DFT results

CrFe3Co8 in Cm was studied in DFT-PBEsol (remark: doubtful), where its cell volume per atom equals 10.5 Å³/atom. palladium nickel fluoride (Pd2NiF8) in C2/m was studied in MACE-MPA-0 (machine-learned potential) (remark: not the ground state), where its cell volume per atom equals 13.1 Å³/atom. Within SevenNet-0+D3(BJ) (machine-learned potential), monoclinic AlNbO4 in C2/m is found to have a cell volume per atom of 12.0 Å³/atom. Within MACE-MPA-0 (machine-learned potential), intermetallic Ag7Cu3 in P4/mmm is found to have a cell volume per atom of 16.2 Å³/atom. lead hafnium niobium oxide (Pb2HfNbO6) in Fm-3m was studied in DFT-PBEsol, where its cell volume per atom equals 13.5 Å³/atom. Zn2Ca2PS2Cl in Imm2 was studied in SevenNet-0 (machine-learned potential), where its cell volume per atom equals 22.6 Å³/atom. Ga2AsSb in I-42d was studied in MACE-MPA-0 (machine-learned potential), where its cell volume per atom equals 26.6 Å³/atom. Within EAM (force field), Fe7W6 mu phase is found to have a cell volume per atom of 13.5 Å³/atom. CuCd2AlS4 in I-4 was studied in PET-MAD-S 1.6 (machine-learned potential), where its cell volume per atom equals 21.5 Å³/atom. Within PET-OMAD-S (machine-learned potential), intermetallic Pd4Au4Bi in I4/mmm is found to have a cell volume per atom of 16.6 Å³/atom. intermetallic SrY2Ni4Ga2 in C2/m was studied in DFT-PBEsol, where its cell volume per atom equals 18.1 Å³/atom. Within SCAN+rVV10, cesium magnesium chromium hydride (Cs2MgCrH6) in P-3m1 is found to have a cell volume per atom of 17.0 Å³/atom. intermetallic NiAg2Cu4 in Cm was studied in DFT-HSE06, where its cell volume per atom equals 13.4 Å³/atom. Within PET-OMat-S (machine-learned potential), intermetallic MgZr2In in P4/mmm is found to have a cell volume per atom of 21.9 Å³/atom. intermetallic ScIrCoGa in F-43m was studied in DFT-r2SCAN, where its cell volume per atom equals 14.1 Å³/atom. Within MACE-MPA-0 (machine-learned potential), intermetallic LaScTiIr2 in I-4m2 is found to have a cell volume per atom of 21.3 Å³/atom.